First-principles data

Q: What does PBEsol give for the bcc Mo Σ5 (310)[001] symmetrical tilt grain boundary containing W (solute coverage 1.27 atoms/nm²) (remark: the same calculation in r2SCAN missed its lab check; the solute's site lies off the boundary plane)?
A: The segregation energy at the most stable site, relative to the most stable site in bulk Mo (negative = bound) is 0.02 eV.